Computed values

[r2SCAN] Pd4Se5S3 (R3) (remark: doubtful: the cell and its end members may not have kept one structure): energy of mixing from PdSe2 and PdS2 in the Pa-3 structure = 20.07 meV/atom
[PBEsol] Pd4SeS7 (No. 146) (remark: doubtful: the cell and its end members may not have kept one structure): energy of mixing from PdSe2 and PdS2 in the Pa-3 structure = 10.23 meV/atom